Simulation summary

Crystal  Symmetry  Functional  Bulk elastic modulus [GPa]
Al2Ga4P5As  P1  PET-OMAD-S (machine-learned potential)  77